Simulation summary

crystal	symmetry	case	functional	remark	result
Pb₄Nb₂O₉	P3̄m1, trigonal	at 8 GPa	r2SCAN	-	cell volume per atom 14.8 Å³ per atom
CuZnO₂	C2/m, monoclinic	-	r2SCAN+D3(BJ)	-	N(E) within ~0.2 eV of E_F 0.559 states/eV per atom
CaHg₂Sb₂	I4/mmm, tetragonal	-	LDA	doubtful: it relaxed to a cell whose proportions differ from the given one's by over 8%	cell volume per atom 26.5 Å³ per atom
Sc₂Se₂Te	R3m, rhombohedral	-	PBE+D3(BJ)	-	c33 56.30 GPa; c44 16.41 GPa
Ge2STe	Pm	-1% biaxial strain in the (001) plane	MACE-MPA-0 (machine-learned potential)	-	strain energy E_s 1.500 meV/atom; average in-plane stress (tensile positive) -0.981 GPa
KNaCrF₅	Cmcm, orthorhombic	-	r2SCAN	-	max. atomic spin moment m_s 2.840 μ_B
Ni₂AgIn₃	Cmmm, orthorhombic	-	rSCAN	-	N(E) within ~0.2 eV of E_F 0.491 states/eV per atom
HgS	P63mc	+2.25% biaxial strain in the (0001) plane	PET-MAD-S 1.6 (machine-learned potential)	-	lowest zone-centre optic mode frequency (negative when imaginary) 19.28 cm^-1
TaMoC2	P4/mmm	-1% uniaxial strain along [110]	AM05	-	cell volume per atom 10.5 Å³ per atom
ZrAlMo₄N₆	P3̄m1, trigonal	-	PBEsol	-	formation energy per atom -0.81 eV atom⁻¹
Ru₂WVO₈	Cmmm, orthorhombic	-	PBEsol	-	formation energy per atom -1.69 eV atom⁻¹
hexagonal diamond silicon	-	-0.5% uniaxial strain along [1-100]	PBEsol	-	strain energy E_s 0.270 meV/atom; stress along the uniaxial loading direction (positive for tension) -0.835 GPa